Computed values

Task: estimate the HSE06 on r2SCAN geometries result for a Ga atom (neighbours O at 1.82, 1.84 and 1.86 Å; nearest metal Zn at 3.13 Å; 1.84 Å from the defect) with the most spin in its sphere at an O vacancy (charge +1; the missing O was bonded to 1 Ga and 2 Zn; nearest metals Ga at 1.8 Å, Zn at 2.0 Å, Zn at 2.2 Å, Zn at 3.0 Å and Ga at 3.6 Å) in low-density amorphous InGaZnO₄ (5.24 g/cm³) (remark: a learned potential made the glass; this form is never the stable one in HSE06).
Answer: integrated s spin density within the atom's PAW sphere 0.072 electrons, on-site p spin magnetisation within the PAW radius 0.083 electrons and local d spin magnetization in the PAW sphere 0.013 electrons

Q: What does CCSD(T)//PBE0-D3(BJ) give for the gas-phase reaction GeH3(SMe) → GeH2 + MeSH (remark: not checked against measurements)?
A: The enthalpy of activation at 298 K (one step) is 195.1 kJ mol⁻¹.

Task: estimate the LC-ωPBE-D3(BJ)/SMD//B3LYP-D4 result for the reaction H₂O + Si(OH)₃(NHSiH₃) → SiH₃(NH₂) + Si(OH)₄ in aqueous solution (pure water as a continuum only, non-dissociated solutes at 1 mol/L) (remark: checked against only a few measurements).
Answer: reaction free energy at 25 °C -33.6 kJ mol⁻¹

Task: estimate the r2SCAN+rVV10 result for SiHMe3 adsorbed on bare monoclinic ZrO2(-111) (molecular adsorption, coverage 0.75 nm⁻²) (remark: not checked against measurements; at best metastable, as a reacted form is lower in r2SCAN+rVV10).
Answer: E_ad (negative values indicate attraction to the surface) -0.87 eV

Task: estimate the DFT-HSE06 result for interstitial N in monoclinic HfO2 (space group P21/c) (charge +2, spin 1/2, about C1 symmetry).
Answer: spin population summed over all Hf atoms 0.01 electrons, spin population summed over all N atoms 0.68 electrons and spin population summed over all O atoms 0.31 electrons

Q: What does transition-state theory on HSE06-D3(BJ)//r2SCAN+rVV10 give for the reaction O-H* + HfCl4 → O-HfCl3* + HCl at a full inhibitor layer of (3-aminopropyl)triethoxysilane (bound by APTES + H* → SiC7H18NO2* + C2H6O; 1.4 per nm²), less one molecule per cell, on amorphous SiO₂ film surface with an areal OH density of 4.1/nm² (surface cell area 1.45 nm², p = 10 Pa) (remark: not checked against measurements; one patch of a glass that a learned potential made; the slab has a lower form; with estimated vibrations)?
A: The activation energy for reaction out of the adsorbed state from the Arrhenius equation at 250 °C is 0.85 eV, the lg(k/s⁻¹) for the reaction starting from the adsorbed state, 250 °C is 4.9, the log10(k_rev/s⁻¹) at 250 °C is 12.3 and the log10 γ (γ = reaction probability per collision) at 250 °C is 0.0.

Q: What does harmonic transition-state theory on optB88-vdW//rev-vdW-DF2 give for *IrF₆ → *IrF₅ + *F over Ir(211) (remark: the same calculation in rev-vdW-DF2 missed its lab check on barriers)?
A: The base-10 logarithm of the forward reaction rate constant in s⁻¹ at 200 °C is 12.5, the base-10 logarithm of the forward reaction rate constant in s⁻¹ at 300 °C is 12.5, the base-10 logarithm of the forward reaction rate constant in s⁻¹ at 400 °C is 12.4, the log10(k_rev/s⁻¹) at 300 °C, per site at unit coverages is -1.1 and the log10 of the fraction of gas-phase collisions with the surface that lead to reaction at 300 °C is 0.0.

Task: estimate the r2SCAN ΔSCF result for the N–vacancy complex (N_{As}–V_{As}) in zinc blende GaAs (space group F-43m) (charge +1, atom: Ga with 1 N at 1.97 Å and 2 As at 2.45 Å, 2.0 Å from the defect) (remark: such values missed their lab check, which had only other elements; one k-point can split like atoms by about 0.3 eV).
Answer: E_B(Ga 2p) − E_B(Ga 2p, perfect crystal) 1.05 eV, initial-state contribution to the Ga 2p core-level shift relative to the perfect crystal 0.97 eV and final-state term of the Ga 2p CLS (referenced to the defect-free bulk) 0.08 eV